Computed values

| crystal | space group | case | method | remark | result |
|---|---|---|---|---|---|
| monoclinic InGaZnO4 (indium gallium zinc oxide) | P2/m, #10 | S-on-O substitution (S(O)), Ga and Zn ordered in rows, charge 0, Cs symmetry | RPBE at r2SCAN's lattice | the structure may be metastable in r2SCAN | bond length r(S–Ga) in the defect centre 2.221 Å |
| gas-phase reaction Si(OCH3)3(CH2CH2CH3) + cyclo[NHSiH2NHSiH2] → Si(OCH3)2(CH2CH2CH3)(NHSiH2NHSiH2OCH3) | - | second reactant: a molecular model of a silazane ring of two Si; surface modeled: silicon nitride | ωB97X-D3(BJ) | a structure keeps a stray imaginary mode | entropy of the singlet transition state for step 1 of 2 relative to the separated reactants at 298 K and 1 bar -212.9 J/(mol K); zero-point vibrational energy (ZPVE) of the transition state relative to the separated reactants for singlet step 1 of 2 10.4 kJ/mol |
| amorphous HfO2 on amorphous In3GaZn2O8 | - | Ga atom (bonded to 4 O at 1.79 to 1.94 Å; 2.4 Å from the defect's centre; 1.1 Å into the amorphous In3GaZn2O8 from the interface) at an O vacancy (charge +2; 0.5 Å into the amorphous In3GaZn2O8 from the interface) in a stack | HSE06 ΔSCF | atoms' shifts narrowly missed their lab check; one small model of the interface; includes a wider rearrangement of the stack | Ga 2p binding energy shift relative to the average inside the defect-free amorphous In3GaZn2O8 0.51 eV |
| pristine TiN(100) | - | one impact of a neutral 25 eV Kr atom, incident along the normal, aimed at a point 0.1 Å from the highest Ti atom, on a line that passes 0.10 Å from Ti 0.2 Å below the top and 0.10 Å from N 2.2 Å below the top, slab at 0 K | r2SCAN molecular dynamics | one trajectory, not a mean | final kinetic energy Ek of the atoms left behind after a 399 fs simulation 3.95 eV; change in potential energy ΔU at the end of the trajectory, t = 399 fs 4.43 eV; cumulative energy removed by heat-bath damping at the end of the run (t = 399 fs) 10.63 eV |